At the r2SCAN+U level, La2NiTiO6 (P21/c) (at 300 K) shows a cubic forces at classical thermal displacements percent of harmonic of 14, a four phonon percent of heat carrying phonons scattering of 5 and a tunnelling percent of conductivity of 11.